Calculated properties

Task: estimate the DD-r²SCANH result for BN (P3112).
Answer: theoretical band gap 6.5 eV
In experiments on BN (hexagonal, P63/mmc), the band gap is 5.97 eV (bulk).

Task: estimate the DFT-r2SCAN result for the platinum tin antimonide PtSnSb (P2/m).
Answer: theoretical band gap 0.0 eV

Task: estimate the r²SCAN+rVV10 result for intermetallic Li2PtPb (F-43m).
Answer: theoretical band gap 0.0 eV

Task: estimate the r²SCAN+rVV10 result for K3Al2As3 (F-43m).
Answer: theoretical band gap 0.0 eV

Q: What does GW (G₀W₀@r²SCAN) give for behierite (TaBO4) (start: r²SCAN)?
A: The theoretical band gap is 5.6 eV.

Task: estimate the DFT-HSE06 result for the cesium potassium aluminum oxide Cs2KAlO3 (C2/m).
Answer: theoretical band gap 4.4 eV

Q: What does DFT-HSE06 give for Y2BiO4I (P4/mmm)?
A: The theoretical band gap is 2.3 eV.

Q: What does DFT-r2SCAN give for double perovskite Ca2ScNbO6?
A: The theoretical band gap is 3.8 eV.

Q: What does DFT-r2SCAN give for the lanthanum iridium boride La2Ir5B4 (Fmmm)?
A: The theoretical band gap is 0.0 eV.

Q: What does DFT-r2SCAN give for La3Lu3Se7S2 (P21/m)?
A: The theoretical band gap is 1.8 eV.

Q: What does DFT-r2SCAN give for InAsO4·H2O (P-1)?
A: The theoretical band gap is 3.2 eV.

Q: What does DFT-r2SCAN give for Ti2Nb4O2N5 (P-3m1)?
A: The theoretical band gap is 0.0 eV.